[HSE06] beta-In2Se3 (No. 166): computed band gap = 0.36 eV; vs observed: band gap = 1.42 eV (β, single crystal, extrapolated to 0 K, assuming intrinsic conduction, electrical conductivity)
[r2SCAN+rVV10] Li2PdH4 (lithium palladium hydride) (No. 139): net magnetic moment = 0.00 μB/atom
[r2SCAN+U] FeSrBa4Sb2O12 (No. 139): largest atomic moment = 3.82 μB, magnetisation = 0.23 T
[r2SCAN] La-Mg compound La3Mg (No. 194): formation energy = -0.04 eV/atom
[HSE06] ScGa2O4 (scandium gallium oxide) (No. 12): energy above competing phases = 4 meV/atom
[HSE06] LiBr (P63/mmc): computed band gap = 6.18 eV; vs observed: LiBr (NaCl structure, Fm-3m): band gap = 7.95 eV
[r2SCAN+rVV10] Li2Ag4Te3 (lithium silver telluride) (No. 164): formation energy = -0.41 eV/atom
[Boltzmann equation in r2SCAN+rVV10] Se8S (No. 5): share of the lattice thermal conductivity that is tunnelling between modes at 300 K by the Boltzmann equation in r2SCAN = 10.89 %, ratio of the best direction's lattice thermal conductivity to the worst's at 300 K by the Boltzmann equation in r2SCAN = 4.47, lattice thermal conductivity in its worst direction at 300 K by the Boltzmann equation in r2SCAN = 0.71 W/(m K), mean width of the phonons, as a share of their frequency, at 300 K by the Boltzmann equation in r2SCAN = 3.21 %, mean lattice thermal conductivity at 300 K by the Boltzmann equation in r2SCAN = 1.57 W/(m K)
[anisotropic Eliashberg theory in r2SCAN] BeB2 (Cmcm): superconducting temperature by anisotropic Eliashberg theory in r2SCAN = 0.0 K
[r2SCAN] Sr-Sm-Rh compound Sr5Sm2Rh (No. 166): ratio of the second-greatest to the greatest of the three principal plasma energies = 0.95, share of sunlight that a flat surface absorbs = 45 %, transmittance of daylight through a film 10 nm thick = 45 %, plasmonic quality −ε1/ε2 at 633 nm = 0.44, reflectance at 633 nm = 53 %, contrast of the reflectance between polarisations at 633 nm = 5 points
[r2SCAN+rVV10] GaIn2LiAs2Se2 (No. 115), (001) face: ionization energy = 4.46 eV
[r2SCAN] LiCa3O (lithium calcium oxide) (No. 221): density = 1.96 g/cm³, energy above competing phases = 122 meV/atom, cohesive energy = 3.31 eV/atom, states at Fermi level = 0.27 per eV per atom
[r2SCAN] MgAlB4 (magnesium aluminum boride) (No. 191), (0001) face: surface energy = 1.92 J/m2
[r2SCAN] Zn4Si10O23F2 (P1), (100) surface: surface energy = 0.97 J/m2
[Boltzmann equation in the hybrid HSE06] Pt2FeSbO8 (No. 3): share of the lattice thermal conductivity that is tunnelling between modes at 300 K by the Boltzmann equation in HSE06 = 0.44 %, mean width of the phonons, as a share of their frequency, at 300 K by the Boltzmann equation in HSE06 = 0.57 %
[HSE06] Zn4NiS5 (C2): computed band gap = 2.08 eV